Simulation summary

When a R-3m B13C2(01-12)/P4/mmm MnIr(112) junction is calculated with r2SCAN+rVV10, the work of separation per unit area is 4.99 J m⁻², the minimum interfacial distance is 2.03 Å and the work function difference (B13C2 minus MnIr) is 0.827 eV.

When a P-62m SrAs(10-10)/I-42d CuGaSe2(101) junction is calculated with r2SCAN+rVV10, the work of separation per unit area is 1.02 J m⁻², the minimum interfacial distance is 2.42 Å and the interface dipole is -2.38 eV.

We ran r2SCAN+rVV10 on a Fm-3m Au(111)/Fm-3m Ni(111) junction and found that its work of separation per unit area is 3.00 J m⁻², its minimum interfacial distance is 2.51 Å and its work function difference (Au minus Ni) is 0.388 eV.

When an AgMo electrode on HfSiO4 is calculated with r2SCAN with HSE06 band edges (remark: a learned potential made the glass; doubtful), the ΦBp is 4.75 eV.

We ran r2SCAN+rVV10 on F-43m CdTe(110) on Fm-3m ThO2(110) and found that its work of separation per unit area is 0.415 J m⁻², its minimum interfacial distance is 2.16 Å and its interface dipole is 1.15 eV.

We ran r2SCAN+rVV10 with HSE06 band edges on Fd-3m Si(110) on top of F-43m SiC(110) and found that its band offset VBM(Si) − VBM(SiC) is 1.40 eV and its band offset CBM(Si) − CBM(SiC) is 0.292 eV. Experimentally, the interface of Si with SiC has a valence band offset of 1.75 eV (Si's edge is the higher, not a direct junction; aligned via common SiO2 conduction band edge; (100)Si; same for all SiC polytypes and faces, internal photoemission).

We ran r2SCAN+rVV10 with HSE06 band edges on Fm-3m ThO2(110) on F-43m AlAs(110) and found that its band offset VBM(ThO2) − VBM(AlAs) is -3.29 eV and its band offset CBM(ThO2) − CBM(AlAs) is 0.760 eV.

When monolayer PtTe2 stacked on monolayer MoTe2 is calculated with r2SCAN+rVV10, the interlayer binding energy is 15.6 meV Å⁻², the interlayer distance is 3.83 Å and the interface dipole is 0.114 eV.

We ran r²SCAN on a W3Au electrode on Al2O3 (remark: a learned potential made the glass; this method failed a lab check: effective work function on HfO₂) and found that its effective gate work function φm,eff is 4.46 eV.

When a β-In0.5Al1.5O3/β-In0.25Al0.75GaO3 heterostructure on β-In0.5Al1.5O3(−201) is calculated with a dielectric-dependent hybrid+SOC (remark: this method failed a lab check: barrier for holes), the band offset VBM(β-In0.5Al1.5O3) − VBM(β-In0.25Al0.75GaO3) is -0.112 eV.

When R-3m Sb2Te3(0001) on top of Pnma SrTa2O6(101) is calculated with r2SCAN+rVV10 with HSE06 band edges, the band offset VBM(Sb2Te3) − VBM(SrTa2O6) is 2.10 eV and the band offset CBM(Sb2Te3) − CBM(SrTa2O6) is -2.49 eV.

We ran r2SCAN+rVV10 on an I-42d SiO2(101)/R-3c InF3(01-12) junction, fit 2 and found that its minimum interfacial distance is 1.59 Å.

We ran r2SCAN+rVV10 with HSE06 band edges on P-3m1 CaCd2P2(10-11) on P-3m1 BaMg2Sb2(0001), fit 2 and found that its band offset VBM(CaCd2P2) − VBM(BaMg2Sb2) is -0.230 eV and its band offset CBM(CaCd2P2) − CBM(BaMg2Sb2) is 0.222 eV.

When P212121 Ag2SiO3(001) on top of P63mc CdSe(10-10) is calculated with r2SCAN+rVV10 with HSE06 band edges, the band offset VBM(Ag2SiO3) − VBM(CdSe) is 0.543 eV and the band offset CBM(Ag2SiO3) − CBM(CdSe) is 1.11 eV.

When F-43m ZnSe(100) on top of P4mm BaTiO3(100), fit 2 is calculated with r2SCAN+rVV10 with HSE06 band edges, the band offset VBM(ZnSe) − VBM(BaTiO3) is 1.74 eV and the band offset CBM(ZnSe) − CBM(BaTiO3) is 0.797 eV.

When a P63/mmc Er(0001)/P63/m Ba4Ta2O9(0001) junction is calculated with r2SCAN+rVV10 (remark: this method failed a lab check: work of separation), the work of separation per unit area is 1.04 J m⁻².